Calculated properties

According to r²SCAN, interstitial F in non-crystalline InGaZnO4 (charge -1, as a fluoride ion, with F bonded to Zn at 1.98 Å, In at 2.23 Å, Zn at 2.36 Å, Zn at 2.39 Å) (remark: a learned potential made the glass) has a highest harmonic wavenumber of the defect's atoms, with the host held of 375 cm-1. At the r2SCAN on HSE06 geometries level, a Tc_Al center in wurtzite AlN (P6_3mc) (charge -2, spin 2, about Cs symmetry, nucleus: Tc with 4 N at 2.13 to 2.28 Å, part of the defect and with the most spin) (remark: not checked against measurements) shows a quadrupole coupling eQVzz/h of ⁹⁹Tc of 33.8 MHz. At the rev-vdW-DF2 level, the band of the antisymmetric C-H stretch of CH3 bonded to N (the higher in wavenumber of 2 such; 2 modes per cell) at the reacting site before the step O-H* + O-SiMe2(NMe2)* → (O)2SiMe2* + HNMe2 (earlier: SiMe2(NMe2)2 binds at O-H and loses NMe2 as HNMe2) on (0001)-oriented α-Al2O3 with a hydroxylated surface (15.3 bridging OH sites/nm²) (supercell cross-section 1.4 nm²) (remark: such values missed their lab check in r2SCAN+rVV10) shows a harmonic wavenumber (intensity-weighted mean) of 3026 cm-1. According to LAK on r2SCAN geometries, a Ga atom (bonded to 4 O; 3.96 Å from the defect) at interstitial H (charge +1; as a hydroxyl; nearest metals Ga at 2.4 Å, In at 2.6 Å, In at 2.7 Å, In at 3.0 Å and Ga at 3.1 Å) in amorphous oxide of In and Ga in the atomic ratio 1:2 (remark: such values missed their lab check; a learned potential made the glass) has a quadrupole coupling C_Q of ⁷¹Ga of 10.8 MHz. At the HSE06-D3(BJ)//r2SCAN+rVV10 level, the etch step (*Si)2(*SiI)SiI + HCl(g) → (*Si)2SiICl + *SiHI (HCl breaking the Si-Si dimer bond) on Si(100)-(2×1), with one I on each dimer atom (1.18 nm² cell) (remark: r2SCAN+rVV10 missed its lab check on barriers; includes the strain of a crowded layer) shows an activation barrier (from the adsorbed state) of 2.64 eV, a transition-state energy (relative to the separated reactants) of 2.40 eV and a reverse barrier of 1.40 eV. At the r²SCAN level, V_O–Al_Hf in m-HfO2 (O site, CN = 4 (Hf), d_avg = 2.20 Å, M = 0 μB (q = -1), 1 μB (q = -2)) (remark: the pair isn't bound at some charges; one charge would lose its carrier to a band) shows a mass-weighted displacement ΔQ between the charge states (-1/-2) of 2.16 amu^½ Å and a largest displacement of an atom between the charge states (-1/-2) of 0.15 Å. According to ωB97X-D3(BJ), the reactant complex of the gas-phase protolysis Sc(Me-amd)Cp2 + HCl → ScCp2Cl + HMe-amd (singlet; HMe-amd: N,N'-dimethylacetamidine, Me-amd: N,N'-dimethylacetamidinate) has an entropy at 298 K and 1 bar relative to the separated reactants of -160.7 J/(mol K) and a total Hirshfeld charge on the first reactant's atoms of 0.12 e. At the r2SCAN+rVV10 level, a zero-bias MIM junction of FE ZrO2(001) (Pca2_1) with W(110) on both sides (8 cation planes thick, bcc W strained to fit the film, abrupt single-domain model, polarization counted from cubic fluorite, with 1/2 O added and 1/2 H added for each outermost cation at its top interface, polarized away from the top interface) (remark: the same calculation in HSE06 missed its lab check) shows an electron barrier (interface that the polarization points away from) of 1.44 eV, an electron barrier (interface that the polarization points toward) of 1.89 eV, a hole barrier (interface that the polarization points away from) of 2.96 eV and a hole barrier (interface that the polarization points toward) of 2.51 eV.